[optB86b-vdW] tetragonal SrMoO4, O-site H, 12.5% H-doped: cell spin magnetic moment = 1 μB
[DFT-PBEsol] K2RuF2Cl4 (space group C2/m), neutral Ru vacancy, 36-atom cell: cell spin magnetic moment = 6 μB, maximum atom-resolved spin moment = 1.445 μB
[LMBJ] hexagonal Ga2 O3 (space group P63/mmc), neutral F interstitial defect, 40-atom simulation cell: cell spin magnetic moment = 1 μB, maximum atom-resolved spin moment = 0.754 μB
[r²SCAN+rVV10] Mg6SnO8 (space group Fm-3m), Au substituting for Mg, 1 in 24: cell spin magnetic moment = 1 μB, maximum atom-resolved spin moment = 0.520 μB
[DFT-r2SCAN] cubic Ir1 Ni7 (space group Fm-3m), Ir-site Ru, 1-in-4 replacement (remark: doubtful): cell spin magnetic moment = 25.17 μB
[DFT-r2SCAN] orthorhombic O5 Ta2 (space group Pmmn), Ta-site Pt, 25% Pt-doped (remark: doubtful: the moment doesn't fit the electron count, so bands are partly filled on this k-mesh): cell spin magnetic moment = 0.878 μB, maximum atom-resolved spin moment = 0.502 μB
[DFT-PBEsol] Bi2 Br1 I1 O2, neutral Bi-on-I antisite in a sheet, 24-atom simulation cell (remark: doubtful: the moment doesn't fit the electron count, so bands are partly filled on this k-mesh): cell spin magnetic moment = 0.667 μB, maximum atom-resolved spin moment = 0.355 μB
[DFT-PBEsol] open-framework Si (Si24) (space group Cmcm), Mo substituting for Si (site 3 of 3), 1 in 36: cell spin magnetic moment = 2 μB, maximum atom-resolved spin moment = 1.225 μB
[DFT-r2SCAN] K2SiH6 (space group P-3m1), neutral K vacancy, 54-atom cell (remark: doubtful): cell spin magnetic moment = 0.333 μB, maximum atom-resolved spin moment = 0.011 μB
[DFT-PBEsol] monoclinic Cu2 H3 K1 O10 Se2 (space group C2/m), neutral H vacancy defect (2-fold site), 36-atom simulation cell (remark: doubtful): cell spin magnetic moment = 3 μB
[DFT (LDA)] Br3 Sc1, Br-site Se in a sheet, 16.7% Se-doped: cell spin magnetic moment = 1 μB, maximum atom-resolved spin moment = 0.323 μB
[DFT (LDA)] monoclinic Cr3 K1 S5 (space group C2/m), Cr-site Mn (site 1 of 4), 1-in-12 replacement (remark: not the ground state): cell spin magnetic moment = 37 μB, maximum atom-resolved spin moment = 4.013 μB